NiVTe$_{2}$ [Pmna]
functional: r2SCAN
maximum local moment m$_{max}$: 1.77 μ_B
magnetisation μ$_{0M}$: 0.00 T
magnitude of the spin polarisation of the Fermi-level density of states: 0.00 %
ferromagnetic stabilization energy relative to the lowest competing magnetic order: -47 meV per magnetic atom

YCu$_{2}$ [Imma]
functional: r2SCAN
magnetic moment: 0.00 μ_B/atom

Gd$_{3}$GaS$_{6}$ [Cmc2$_{1}$]
functional: r2SCAN
compression modulus: 67 GPa

LaCuSb2 [P4/nmm]
functional: r2SCAN
mean atomic volume: 25.1 Å³ per atom